First-principles data

## Mn2Na3SbO6 (C2/m, No. 12)
the RPA on formation and cohesion (on r²SCAN's orbitals) results
RPA atomization energy per atom: 4.07 eV atom⁻¹

## Ir12Y2Si7 (P-3, No. 147)
the RPA on formation and cohesion (on r²SCAN's orbitals) results
RPA atomization energy per atom: 6.87 eV atom⁻¹
formation energy from exact exchange plus RPA correlation (EXX+RPA): -0.837 eV atom⁻¹

## SrNi2Ge2 (I4/mmm)
the RPA on formation and cohesion (on r²SCAN's orbitals) results
RPA atomization energy per atom: 4.04 eV atom⁻¹
formation energy from exact exchange plus RPA correlation (EXX+RPA): -0.48 eV atom⁻¹

## α-Al4SiC4
the RPA on formation and cohesion (on r²SCAN's orbitals) results
RPA atomization energy per atom: 5.34 eV atom⁻¹
formation energy from exact exchange plus RPA correlation (EXX+RPA): -0.26 eV atom⁻¹

## hexagonal Pt3Zr
the RPA on formation and cohesion (on r²SCAN's orbitals) results
RPA atomization energy per atom: 6.78 eV atom⁻¹

## Be8Na6O11 (P-1, No. 2)
the RPA on formation and cohesion (on r²SCAN's orbitals) results
RPA atomization energy per atom: 4.86 eV atom⁻¹
formation energy from exact exchange plus RPA correlation (EXX+RPA): -2.51 eV atom⁻¹

## TaGa3Pb3Si2O14 (P321, No. 150)
the RPA on formation and cohesion (on r²SCAN's orbitals) results
RPA atomization energy per atom: 5.31 eV atom⁻¹
formation energy from exact exchange plus RPA correlation (EXX+RPA): -2.33 eV atom⁻¹

## A-site-ordered perovskite Ru4Cu3SrO12
the RPA on formation and cohesion (on r²SCAN's orbitals) results
RPA atomization energy per atom: 4.53 eV atom⁻¹
formation energy from exact exchange plus RPA correlation (EXX+RPA): -1.17 eV atom⁻¹

## Rh2Ge3 (R-3c, No. 167)
the RPA on formation and cohesion (on r²SCAN's orbitals) results
RPA atomization energy per atom: 4.80 eV atom⁻¹
formation energy from exact exchange plus RPA correlation (EXX+RPA): -0.22 eV atom⁻¹

## Hf2ZnC (Cmcm)
the RPA on formation and cohesion (on r²SCAN's orbitals) results
RPA atomization energy per atom: 5.86 eV atom⁻¹
formation energy from exact exchange plus RPA correlation (EXX+RPA): -0.634 eV atom⁻¹

## HZO (P21, No. 4)
the RPA on formation and cohesion (on r²SCAN's orbitals) results
RPA atomization energy per atom: 7.40 eV atom⁻¹

## Zn3Ni5 (Cmmm, No. 65)
the RPA on formation and cohesion (on r²SCAN's orbitals) results
RPA atomization energy per atom: 3.26 eV atom⁻¹
formation energy from exact exchange plus RPA correlation (EXX+RPA): -0.18 eV atom⁻¹

## Mg3SeS2 (Cc, No. 9)
the RPA on formation and cohesion (on r²SCAN's orbitals) results
RPA atomization energy per atom: 3.63 eV atom⁻¹
formation energy from exact exchange plus RPA correlation (EXX+RPA): -1.64 eV atom⁻¹

## Sn3Se4 (R-3m, No. 166)
the RPA on formation and cohesion (on r²SCAN's orbitals) results
RPA atomization energy per atom: 3.17 eV atom⁻¹

## PdTiGe (Pnma, No. 62)
the RPA on formation and cohesion (on r²SCAN's orbitals) results
RPA atomization energy per atom: 4.76 eV atom⁻¹

## Ca3GeN3 (R-3, No. 148)
the RPA on formation and cohesion (on r²SCAN's orbitals) results
RPA atomization energy per atom: 4.15 eV atom⁻¹
formation energy from exact exchange plus RPA correlation (EXX+RPA): -0.89 eV atom⁻¹